Relaxed structures from a DFT study of Ni at the coincidence interface of Ru(0001) with N-terminated WC-type TaN(0001)

They can include metastable forms and reference structures, such as a clean host or a free molecule. Learned potentials proposed many of the starting structures, and made any amorphous part.

A periodic cell (N52NiRu95Ta39), relaxed in r2SCAN with the first 42 atoms held:
187
Lattice="10.8172 0 0 -5.4086 9.368 0 -5.4086 3.1227 22.3276" pbc="T T T"
Ta 5.382 3.135 19.034
Ta -2.513 3.827 19.01
Ta 0.411 4.533 19.034
Ta 3.305 5.283 19.022
Ta -4.585 6.02 19.01
Ta -1.65 6.718 19.01
Ta 1.244 7.453 19.029
Ta -6.669 8.159 19.029
Ta -3.723 8.896 19.034
Ta -0.824 9.621 19.022
Ta -8.732 10.321 19.029
Ta -5.82 11.028 19.022
Ta -2.916 11.767 19.061
N -2.916 5.522 20.111
N -0.888 3.342 20.158
N -5.817 4.856 20.158
N -0.02 6.228 20.165
N -4.975 7.676 20.165
N -2.042 8.367 20.158
N -9.161 12.029 20.165
N 2.049 4.13 20.273
N 2.893 6.957 20.268
N 0.831 9.142 20.268
N -7.063 9.834 20.268
N -4.194 10.517 20.273
N -1.194 11.285 20.273
Ru 2.553 5.537 21.945
Ru -0.228 10.146 21.945
Ru -5.663 10.25 21.945
Ru 3.923 3.107 22.012
Ru 1.165 3.283 22.012
Ru -6.988 7.843 22.005
Ru 1.131 7.888 22.005
Ru -8.298 10.202 22.005
Ru -3.017 10.175 22.012
Ru -4.207 3.129 22.051
Ru -1.509 3.239 22.06
Ru -5.596 5.445 22.06
Ru -2.916 5.522 22.095
Ru -0.198 5.599 22.051
Ru -4.342 7.836 22.051
Ru -1.642 7.881 22.06
Ru -2.916 5.523 1.738
Ru -0.221 0.832 1.79
Ru 2.486 0.84 1.803
Ru 5.207 0.836 1.789
Ru 7.913 0.833 1.763
Ru -1.56 3.182 1.753
Ru 1.143 3.187 1.804
Ru 3.849 3.175 1.804
Ru 6.572 3.171 1.761
Ru -0.215 5.548 1.762
Ru 2.49 5.536 1.793
Ru 5.196 5.519 1.756
Ru -4.288 7.85 1.761
Ru -1.567 7.867 1.755
Ru 1.139 7.88 1.753
Ru 3.833 7.856 1.752
Ru -0.206 2.399 3.913
Ru 2.491 2.402 3.934
Ru 5.196 2.401 3.918
Ru 7.91 2.396 3.89
Ru -1.561 4.744 3.872
Ru 1.139 4.742 3.91
Ru 3.838 4.737 3.91
Ru 6.546 4.738 3.871
Ru -2.921 7.088 3.87
Ru -0.212 7.096 3.889
Ru 2.483 7.089 3.921
Ru 5.187 7.078 3.887
Ru -4.269 9.428 3.909
Ru -1.566 9.435 3.908
Ru 1.143 9.434 3.911
Ru 3.847 9.42 3.913
Ru -1.568 3.186 6.045
Ru 6.556 3.182 6.048
Ru -2.918 5.526 6.025
Ru -0.215 5.535 6.046
Ru 5.196 5.525 6.046
Ru -4.277 7.86 6.045
Ru -1.569 7.868 6.044
Ru 3.84 7.868 6.05
Ru 1.135 3.192 6.074
Ru 3.851 3.181 6.075
Ru 2.489 5.537 6.069
Ru 1.139 7.878 6.06
Ru -5.627 10.204 6.062
Ru -2.922 10.205 6.07
Ru -0.208 10.207 6.063
Ru 2.493 10.207 6.059
Ru 6.55 4.744 8.144
Ru -1.567 4.752 8.144
Ru -2.925 7.084 8.142
Ru -0.22 2.395 8.192
Ru 2.487 2.403 8.201
Ru 5.21 2.384 8.208
Ru 7.901 2.38 8.175
Ru 3.837 4.748 8.192
Ru 1.146 4.761 8.194
Ru -0.21 7.096 8.165
Ru 2.49 7.1 8.213
Ru 5.181 7.088 8.17
Ru -4.283 9.43 8.195
Ru -1.562 9.434 8.192
Ru 1.159 9.437 8.209
Ru 3.829 9.437 8.193
Ru 3.872 3.114 10.233
Ru 6.627 3.124 10.24
Ru -1.485 3.265 10.231
Ru 1.182 3.26 10.236
Ru 5.213 5.425 10.224
Ru -2.917 5.526 10.189
Ru -0.217 5.617 10.217
Ru -4.34 7.822 10.226
Ru -1.661 7.899 10.222
Ru -3.015 10.217 10.239
Ru 2.527 5.495 10.342
Ru 3.848 7.833 10.302
Ru 1.084 7.903 10.293
Ni 2.603 10.205 10.312
Ru -5.608 10.261 10.328
Ru -0.299 10.199 10.368
N -7.062 9.836 11.949
N 4.202 1.916 12.022
N 2.055 4.103 12.022
N 2.908 6.946 11.979
N 0.806 9.124 11.976
N -4.161 10.53 12.023
N 7.041 2.653 12.106
N -0.873 3.35 12.123
N 5.011 4.847 12.127
N -0.01 6.186 12.117
N -4.943 7.692 12.116
N -2.046 8.356 12.129
N -2.912 5.522 12.163
Ta 2.497 2.398 13.224
Ta 1.248 7.445 13.234
Ta -6.665 8.164 13.228
Ta 2.078 10.309 13.216
Ta -5.826 11.021 13.24
Ta 5.387 3.129 13.263
Ta -2.514 3.82 13.254
Ta 0.42 4.531 13.267
Ta 3.313 5.281 13.25
Ta -4.58 6.017 13.268
Ta -1.646 6.711 13.268
Ta -3.726 8.897 13.262
Ta -0.823 9.611 13.254
N -3.751 2.631 14.734
N -0.835 3.336 14.742
N 2.075 4.069 14.729
N 4.975 4.808 14.746
N 0.007 6.236 14.74
N 2.904 6.962 14.709
N -4.997 7.69 14.74
N -2.067 8.41 14.748
N 0.837 9.126 14.709
N -7.076 9.835 14.699
N -4.155 10.564 14.726
N -1.255 11.293 14.728
N -2.914 5.518 14.757
Ta 2.494 2.397 16.143
Ta 5.4 3.12 16.142
Ta -2.5 3.832 16.136
Ta 0.415 4.551 16.143
Ta 3.32 5.28 16.138
Ta -4.583 6.004 16.14
Ta -1.661 6.722 16.14
Ta 1.247 7.442 16.134
Ta -6.661 8.162 16.131
Ta -3.742 8.887 16.143
Ta -0.831 9.609 16.139
Ta 2.078 10.322 16.127
Ta -5.825 11.038 16.134
N -3.75 2.631 17.537
N -0.832 3.338 17.535
N 4.972 4.806 17.536
N -2.915 5.519 17.521
N 0.004 6.241 17.539
N -5 7.688 17.538
N -2.068 8.415 17.536
N 2.071 4.069 17.56
N 2.899 6.963 17.555
N 0.837 9.132 17.554
N -7.073 9.835 17.553
N -4.153 10.564 17.56
N -1.256 11.296 17.56

A periodic cell (N52NiRu95Ta39), relaxed in r2SCAN with the first 42 atoms held:
187
Lattice="10.8172 0 0 -5.4086 9.368 0 -5.4086 3.1227 22.3276" pbc="T T T"
Ta 5.382 3.135 19.034
Ta -2.513 3.827 19.01
Ta 0.411 4.533 19.034
Ta 3.305 5.283 19.022
Ta -4.585 6.02 19.01
Ta -1.65 6.718 19.01
Ta 1.244 7.453 19.029
Ta -6.669 8.159 19.029
Ta -3.723 8.896 19.034
Ta -0.824 9.621 19.022
Ta -8.732 10.321 19.029
Ta -5.82 11.028 19.022
Ta -2.916 11.767 19.061
N -2.916 5.522 20.111
N -0.888 3.342 20.158
N -5.817 4.856 20.158
N -0.02 6.228 20.165
N -4.975 7.676 20.165
N -2.042 8.367 20.158
N -9.161 12.029 20.165
N 2.049 4.13 20.273
N 2.893 6.957 20.268
N 0.831 9.142 20.268
N -7.063 9.834 20.268
N -4.194 10.517 20.273
N -1.194 11.285 20.273
Ru 2.553 5.537 21.945
Ru -0.228 10.146 21.945
Ru -5.663 10.25 21.945
Ru 3.923 3.107 22.012
Ru 1.165 3.283 22.012
Ru -6.988 7.843 22.005
Ru 1.131 7.888 22.005
Ru -8.298 10.202 22.005
Ru -3.017 10.175 22.012
Ru -4.207 3.129 22.051
Ru -1.509 3.239 22.06
Ru -5.596 5.445 22.06
Ru -2.916 5.522 22.095
Ru -0.198 5.599 22.051
Ru -4.342 7.836 22.051
Ru -1.642 7.881 22.06
Ru -2.914 5.523 1.739
Ru -0.218 0.829 1.789
Ru 2.487 0.838 1.808
Ru 5.21 0.835 1.79
Ru 7.916 0.832 1.755
Ru -1.558 3.18 1.757
Ru 1.144 3.185 1.802
Ru 3.85 3.173 1.802
Ru 6.573 3.168 1.763
Ru -0.213 5.546 1.763
Ru 2.492 5.532 1.792
Ru 5.199 5.517 1.756
Ru -4.285 7.848 1.76
Ru -1.565 7.866 1.754
Ru 1.14 7.877 1.755
Ru 3.835 7.854 1.755
Ru -0.199 2.393 3.919
Ru 2.498 2.394 3.933
Ru 5.198 2.397 3.921
Ru 7.915 2.392 3.889
Ru -1.555 4.74 3.873
Ru 1.144 4.738 3.91
Ru 3.843 4.732 3.907
Ru 6.552 4.735 3.872
Ru -2.916 7.086 3.881
Ru -0.209 7.092 3.89
Ru 2.488 7.082 3.909
Ru 5.191 7.075 3.889
Ru -4.263 9.422 3.909
Ru -1.562 9.432 3.91
Ru 1.149 9.43 3.911
Ru 3.852 9.415 3.91
Ru -1.555 3.179 6.048
Ru 6.562 3.176 6.047
Ru -2.91 5.522 6.025
Ru -0.209 5.527 6.046
Ru 5.204 5.518 6.043
Ru -4.269 7.853 6.045
Ru -1.557 7.866 6.05
Ru 1.144 3.185 6.071
Ru 3.853 3.175 6.074
Ru 2.496 5.525 6.067
Ru 1.148 7.866 6.053
Ru 3.846 7.86 6.051
Ru -5.621 10.197 6.067
Ru -2.915 10.199 6.087
Ru -0.199 10.199 6.067
Ru 2.502 10.199 6.053
Ru -1.558 4.742 8.143
Ru 6.56 4.737 8.141
Ru -2.911 7.083 8.148
Ru -0.198 2.383 8.197
Ru 2.501 2.381 8.203
Ru 5.209 2.383 8.204
Ru 7.913 2.388 8.16
Ru 3.846 4.741 8.19
Ru 1.154 4.75 8.204
Ru -0.196 7.087 8.163
Ru 2.497 7.081 8.204
Ru 5.194 7.078 8.166
Ru -4.267 9.425 8.192
Ru -1.57 9.445 8.215
Ru 1.157 9.42 8.204
Ru 3.852 9.418 8.204
Ru 6.646 3.139 10.22
Ru -1.48 3.241 10.226
Ru 1.198 3.234 10.25
Ru 5.217 5.416 10.22
Ru -2.912 5.521 10.19
Ru -0.214 5.611 10.218
Ru -4.338 7.805 10.231
Ru -1.649 7.902 10.231
Ru 3.887 3.087 10.259
Ru 2.536 5.475 10.345
Ru 3.862 7.8 10.291
Ru 1.09 7.885 10.287
Ni -3.03 10.2 10.254
Ru -0.222 10.196 10.341
Ru 2.562 10.237 10.286
Ru -5.589 10.264 10.35
N 4.183 1.927 12.011
N 2.048 4.112 12.014
N 2.904 6.947 11.983
N 0.809 9.132 11.986
N -7.067 9.851 11.989
N -4.168 10.539 11.977
N 7.024 2.674 12.119
N -0.885 3.359 12.125
N 5.008 4.852 12.126
N -0.013 6.195 12.116
N -4.955 7.695 12.114
N -2.06 8.372 12.112
N -2.918 5.527 12.164
Ta 2.489 2.403 13.207
Ta 1.247 7.45 13.237
Ta -6.673 8.165 13.237
Ta -3.738 8.905 13.246
Ta -0.83 9.618 13.241
Ta 2.077 10.318 13.236
Ta -5.82 11.031 13.238
Ta 5.375 3.13 13.264
Ta -2.518 3.827 13.261
Ta 0.414 4.54 13.267
Ta 3.308 5.286 13.252
Ta -4.586 6.022 13.268
Ta -1.651 6.719 13.262
N -3.757 2.635 14.74
N -0.839 3.341 14.744
N 2.07 4.074 14.726
N 4.971 4.811 14.746
N 0.003 6.242 14.739
N 2.9 6.966 14.711
N -5.002 7.693 14.738
N -2.072 8.416 14.738
N 0.832 9.131 14.71
N -7.077 9.839 14.71
N -4.157 10.567 14.716
N -1.261 11.295 14.724
N -2.916 5.523 14.756
Ta 2.49 2.4 16.137
Ta 5.396 3.123 16.142
Ta -2.503 3.835 16.138
Ta 0.412 4.554 16.142
Ta 3.317 5.282 16.138
Ta -4.586 6.008 16.139
Ta -1.664 6.726 16.138
Ta 1.243 7.446 16.135
Ta -6.663 8.165 16.134
Ta -3.745 8.89 16.137
Ta -0.835 9.612 16.134
Ta 2.076 10.326 16.134
Ta -5.826 11.042 16.134
N -3.752 2.634 17.538
N -0.833 3.34 17.535
N 4.97 4.808 17.536
N -2.917 5.523 17.521
N 0.001 6.243 17.538
N -5 7.69 17.538
N -2.07 8.418 17.534
N 2.07 4.07 17.559
N 2.898 6.965 17.555
N 0.833 9.133 17.554
N -7.073 9.837 17.555
N -4.153 10.565 17.557
N -1.259 11.297 17.558

A periodic cell (N52NiRu95Ta39), relaxed in r2SCAN with the first 42 atoms held:
187
Lattice="10.8172 0 0 -5.4086 9.368 0 -5.4086 3.1227 22.3276" pbc="T T T"
Ta 5.382 3.135 19.034
Ta -2.513 3.827 19.01
Ta 0.411 4.533 19.034
Ta 3.305 5.283 19.022
Ta -4.585 6.02 19.01
Ta -1.65 6.718 19.01
Ta 1.244 7.453 19.029
Ta -6.669 8.159 19.029
Ta -3.723 8.896 19.034
Ta -0.824 9.621 19.022
Ta -8.732 10.321 19.029
Ta -5.82 11.028 19.022
Ta -2.916 11.767 19.061
N -2.916 5.522 20.111
N -0.888 3.342 20.158
N -5.817 4.856 20.158
N -0.02 6.228 20.165
N -4.975 7.676 20.165
N -2.042 8.367 20.158
N -9.161 12.029 20.165
N 2.049 4.13 20.273
N 2.893 6.957 20.268
N 0.831 9.142 20.268
N -7.063 9.834 20.268
N -4.194 10.517 20.273
N -1.194 11.285 20.273
Ru 2.553 5.537 21.945
Ru -0.228 10.146 21.945
Ru -5.663 10.25 21.945
Ru 3.923 3.107 22.012
Ru 1.165 3.283 22.012
Ru -6.988 7.843 22.005
Ru 1.131 7.888 22.005
Ru -8.298 10.202 22.005
Ru -3.017 10.175 22.012
Ru -4.207 3.129 22.051
Ru -1.509 3.239 22.06
Ru -5.596 5.445 22.06
Ru -2.916 5.522 22.095
Ru -0.198 5.599 22.051
Ru -4.342 7.836 22.051
Ru -1.642 7.881 22.06
Ru -2.918 5.523 1.737
Ru -0.223 0.832 1.792
Ru 2.483 0.839 1.804
Ru 5.206 0.836 1.79
Ru 7.911 0.834 1.754
Ru -1.563 3.185 1.755
Ru 1.142 3.188 1.803
Ru 3.845 3.176 1.802
Ru 6.568 3.171 1.769
Ru -0.218 5.548 1.763
Ru 2.489 5.535 1.794
Ru 5.194 5.519 1.755
Ru -4.291 7.85 1.761
Ru -1.569 7.868 1.756
Ru 1.137 7.882 1.757
Ru 3.831 7.857 1.756
Ru -0.21 2.4 3.907
Ru 2.486 2.403 3.933
Ru 5.19 2.406 3.911
Ru 7.905 2.399 3.891
Ru -1.567 4.745 3.881
Ru 1.134 4.744 3.91
Ru 3.833 4.737 3.92
Ru 6.543 4.739 3.875
Ru -2.925 7.089 3.873
Ru -0.218 7.099 3.891
Ru 2.479 7.09 3.915
Ru 5.181 7.081 3.89
Ru -4.274 9.429 3.909
Ru -1.572 9.437 3.908
Ru 1.139 9.438 3.925
Ru 3.842 9.421 3.911
Ru -1.574 3.188 6.044
Ru -2.93 5.529 6.028
Ru -0.226 5.536 6.047
Ru 5.191 5.529 6.047
Ru -4.285 7.863 6.046
Ru -1.576 7.87 6.044
Ru 1.127 3.195 6.07
Ru 3.842 3.183 6.074
Ru 6.547 3.185 6.062
Ru 2.483 5.537 6.069
Ru 1.132 7.879 6.058
Ru 3.828 7.875 6.057
Ru -5.641 10.209 6.064
Ru -2.933 10.207 6.072
Ru -0.218 10.214 6.066
Ru 2.486 10.213 6.057
Ru -1.58 4.75 8.149
Ru -2.932 7.088 8.142
Ru -0.227 2.4 8.191
Ru 2.474 2.405 8.201
Ru 5.204 2.401 8.206
Ru 7.88 2.403 8.175
Ru 3.831 4.749 8.2
Ru 6.539 4.728 8.166
Ru 1.134 4.766 8.191
Ru -0.22 7.099 8.162
Ru 2.479 7.093 8.204
Ru 5.171 7.096 8.165
Ru -4.301 9.429 8.193
Ru -1.572 9.439 8.187
Ru 1.132 9.447 8.217
Ru 3.816 9.436 8.219
Ru 3.851 3.11 10.242
Ru -1.487 3.25 10.24
Ru 1.165 3.265 10.22
Ru 5.208 5.438 10.239
Ru -2.924 5.537 10.19
Ru -0.227 5.618 10.222
Ru -4.351 7.821 10.221
Ru -1.666 7.913 10.216
Ru -3.029 10.212 10.236
Ni 6.644 3.156 10.28
Ru 2.515 5.485 10.347
Ru 3.834 7.816 10.286
Ru 1.069 7.897 10.284
Ru -0.295 10.2 10.339
Ru -5.623 10.257 10.333
Ru 2.481 10.284 10.337
N 4.209 1.917 12.007
N 7.062 2.64 12.046
N 2.06 4.102 12.019
N 2.913 6.942 11.986
N 0.83 9.127 11.973
N -7.05 9.844 11.979
N -4.155 10.53 12.026
N -0.869 3.345 12.127
N 5.012 4.833 12.116
N -0.006 6.182 12.12
N -4.937 7.696 12.119
N -2.04 8.355 12.129
N -2.907 5.509 12.155
Ta 2.509 2.397 13.222
Ta 5.405 3.117 13.242
Ta -2.51 3.81 13.249
Ta 1.257 7.443 13.235
Ta -6.661 8.16 13.235
Ta -0.816 9.611 13.249
Ta 2.088 10.313 13.228
Ta 0.427 4.53 13.269
Ta 3.32 5.279 13.252
Ta -4.578 6.013 13.255
Ta -1.641 6.708 13.263
Ta -3.72 8.895 13.265
Ta -5.811 11.026 13.251
N -3.747 2.629 14.722
N -0.828 3.335 14.744
N 2.082 4.068 14.728
N 4.982 4.806 14.74
N 0.01 6.236 14.74
N 2.909 6.962 14.711
N -4.992 7.688 14.739
N -2.062 8.408 14.745
N 0.841 9.125 14.708
N -7.069 9.835 14.709
N -4.146 10.563 14.729
N -1.246 11.291 14.721
N -2.912 5.516 14.751
Ta 2.5 2.396 16.142
Ta 5.404 3.119 16.134
Ta -2.496 3.832 16.133
Ta 0.418 4.55 16.143
Ta 3.325 5.278 16.137
Ta -4.58 6.003 16.136
Ta -1.658 6.72 16.138
Ta 1.25 7.442 16.134
Ta -6.657 8.161 16.134
Ta -3.737 8.886 16.143
Ta -0.827 9.608 16.136
Ta 2.082 10.322 16.132
Ta -5.82 11.038 16.138
N -3.748 2.632 17.535
N -0.831 3.339 17.535
N 4.975 4.805 17.534
N -2.913 5.519 17.519
N 0.006 6.241 17.539
N -4.997 7.686 17.538
N -2.065 8.414 17.536
N 2.074 4.069 17.56
N 2.902 6.962 17.555
N 0.838 9.131 17.554
N -7.07 9.835 17.555
N -4.149 10.564 17.56
N -1.252 11.295 17.558

A periodic cell (N52NiRu95Ta39), relaxed in r2SCAN with the first 42 atoms held:
187
Lattice="10.8172 0 0 -5.4086 9.368 0 -5.4086 3.1227 22.3276" pbc="T T T"
Ta 5.382 3.135 19.034
Ta -2.513 3.827 19.01
Ta 0.411 4.533 19.034
Ta 3.305 5.283 19.022
Ta -4.585 6.02 19.01
Ta -1.65 6.718 19.01
Ta 1.244 7.453 19.029
Ta -6.669 8.159 19.029
Ta -3.723 8.896 19.034
Ta -0.824 9.621 19.022
Ta -8.732 10.321 19.029
Ta -5.82 11.028 19.022
Ta -2.916 11.767 19.061
N -2.916 5.522 20.111
N -0.888 3.342 20.158
N -5.817 4.856 20.158
N -0.02 6.228 20.165
N -4.975 7.676 20.165
N -2.042 8.367 20.158
N -9.161 12.029 20.165
N 2.049 4.13 20.273
N 2.893 6.957 20.268
N 0.831 9.142 20.268
N -7.063 9.834 20.268
N -4.194 10.517 20.273
N -1.194 11.285 20.273
Ru 2.553 5.537 21.945
Ru -0.228 10.146 21.945
Ru -5.663 10.25 21.945
Ru 3.923 3.107 22.012
Ru 1.165 3.283 22.012
Ru -6.988 7.843 22.005
Ru 1.131 7.888 22.005
Ru -8.298 10.202 22.005
Ru -3.017 10.175 22.012
Ru -4.207 3.129 22.051
Ru -1.509 3.239 22.06
Ru -5.596 5.445 22.06
Ru -2.916 5.522 22.095
Ru -0.198 5.599 22.051
Ru -4.342 7.836 22.051
Ru -1.642 7.881 22.06
Ru -2.914 5.524 1.737
Ru -0.218 0.831 1.792
Ru 2.487 0.839 1.804
Ru 5.21 0.837 1.794
Ru 7.916 0.834 1.756
Ru -1.559 3.183 1.756
Ru 1.146 3.187 1.803
Ru 3.85 3.175 1.802
Ru 6.573 3.171 1.76
Ru -0.213 5.549 1.762
Ru 2.492 5.535 1.79
Ru 5.2 5.519 1.762
Ru -4.286 7.85 1.761
Ru -1.567 7.867 1.757
Ru 1.142 7.879 1.756
Ru 3.834 7.855 1.752
Ru -0.2 2.399 3.905
Ru 2.495 2.401 3.934
Ru 5.2 2.403 3.921
Ru 7.915 2.396 3.889
Ru -1.556 4.745 3.872
Ru 1.143 4.743 3.909
Ru 3.843 4.738 3.909
Ru 6.553 4.739 3.872
Ru -2.918 7.087 3.883
Ru -0.208 7.096 3.892
Ru 2.489 7.086 3.923
Ru 5.19 7.078 3.893
Ru -4.264 9.427 3.91
Ru -1.562 9.436 3.909
Ru 1.149 9.434 3.913
Ru 3.852 9.419 3.91
Ru -1.558 3.188 6.045
Ru 6.563 3.186 6.048
Ru -2.913 5.524 6.025
Ru -0.209 5.535 6.046
Ru -4.271 7.862 6.046
Ru -1.562 7.867 6.047
Ru 1.144 3.193 6.072
Ru 3.855 3.184 6.073
Ru 2.499 5.533 6.068
Ru 5.205 5.523 6.058
Ru 1.149 7.873 6.057
Ru 3.85 7.869 6.052
Ru -5.621 10.206 6.067
Ru -2.915 10.204 6.072
Ru -0.2 10.212 6.069
Ru 2.501 10.206 6.052
Ru -1.557 4.753 8.149
Ru -0.205 2.399 8.187
Ru 2.501 2.406 8.202
Ru 5.208 2.402 8.207
Ru 7.91 2.396 8.164
Ru 6.548 4.748 8.155
Ru 1.156 4.764 8.194
Ru 3.857 4.765 8.191
Ru -2.92 7.084 8.15
Ru -0.2 7.098 8.163
Ru 2.503 7.091 8.208
Ru 5.189 7.066 8.192
Ru -4.274 9.433 8.196
Ru -1.549 9.433 8.191
Ru 1.15 9.435 8.202
Ru 3.855 9.427 8.201
Ru 6.644 3.134 10.229
Ru -1.483 3.244 10.226
Ru 1.197 3.259 10.234
Ru -2.913 5.522 10.197
Ru -0.204 5.619 10.216
Ru -4.33 7.826 10.23
Ru -1.648 7.901 10.227
Ru -2.981 10.221 10.223
Ru 3.876 3.123 10.251
Ni 5.216 5.395 10.291
Ru 3.86 7.828 10.3
Ru 1.088 7.9 10.286
Ru -0.26 10.206 10.344
Ru -5.586 10.269 10.344
Ru 2.559 10.25 10.276
Ru 2.548 5.494 10.356
N 4.184 1.92 12.017
N 2.047 4.108 12.015
N 2.9 6.945 11.972
N 0.811 9.131 11.986
N -7.066 9.844 11.979
N -4.18 10.534 12.019
N 7.027 2.668 12.12
N -0.887 3.35 12.129
N 5.005 4.832 12.074
N -0.018 6.186 12.119
N -4.967 7.692 12.103
N -2.059 8.358 12.125
N -2.916 5.517 12.159
Ta 2.489 2.396 13.222
Ta 3.315 5.279 13.238
Ta -4.596 6.013 13.243
Ta 1.246 7.445 13.235
Ta -6.673 8.161 13.237
Ta 2.075 10.313 13.236
Ta 5.374 3.129 13.253
Ta -2.519 3.822 13.262
Ta 0.415 4.532 13.268
Ta -1.651 6.713 13.266
Ta -3.738 8.896 13.257
Ta -0.829 9.611 13.25
Ta -5.827 11.026 13.252
N -3.758 2.632 14.739
N -0.839 3.338 14.747
N 2.072 4.068 14.725
N 4.971 4.81 14.731
N 0.003 6.237 14.74
N 2.9 6.961 14.707
N -5.003 7.688 14.733
N -2.071 8.412 14.743
N 0.832 9.127 14.711
N -7.079 9.835 14.71
N -4.159 10.562 14.726
N -1.26 11.292 14.726
N -2.919 5.519 14.753
Ta 2.491 2.397 16.142
Ta 5.396 3.12 16.139
Ta -2.504 3.833 16.138
Ta 0.412 4.551 16.143
Ta 3.317 5.279 16.134
Ta -4.586 6.005 16.132
Ta -1.665 6.723 16.138
Ta 1.244 7.442 16.134
Ta -6.664 8.161 16.133
Ta -3.745 8.886 16.14
Ta -0.835 9.609 16.137
Ta 2.075 10.323 16.134
Ta -5.828 11.039 16.139
N -3.753 2.633 17.538
N -0.834 3.339 17.536
N 4.97 4.807 17.533
N -2.919 5.521 17.52
N 0.002 6.242 17.538
N -5.001 7.686 17.536
N -2.071 8.415 17.535
N 2.07 4.069 17.559
N 2.898 6.962 17.554
N 0.834 9.131 17.555
N -7.074 9.835 17.555
N -4.154 10.564 17.559
N -1.258 11.296 17.559
